* H3Se2 in P1, at 1 GPa: TASK (remark: doubtful) m$_{h}$* (harmonic average over directions) 1.359 m_0
* TaNb$_{2}$Se$_{6}$H$_{3}$ in No. 8, Cm order with 33% unlike pairs: r²SCAN+D3(BJ) ΔH$_{f}$ -0.87 eV per atom